Computed values

amorphous GaF3 model, reaction Ga(Me2amd)3* → Ga vacancy + Ga(Me2amd)3(g) (Me2amd = N,N'-dimethylacetamidinate) at a top Ga atom (originally bonded to 5 F), 1.39 nm² cell by ωB97M-V//r²SCAN+rVV10 (remark: not checked against measurements; a state may be metastable; crowded by its periodic images; one site of one small amorphous model) → etch product desorption energy 4.15 eV
α-AlF3(01-12) at its sixfold-coordinated site, reaction Al(NMe2)3* → Al vacancy + Al(NMe2)3(g) at a top Al atom (originally bonded to 6 F), 1.92 nm² cell by HSE06-D3(BJ)//r²SCAN+rVV10 (remark: not checked against measurements) → etch product desorption energy 4.82 eV